Computed values

crystal, symmetry, system, method, surface energy [J/m²]
Cs2OsCl6, Fm-3m, "(111) surface, 11.7 Å film", DFT-PBEsol, 0.08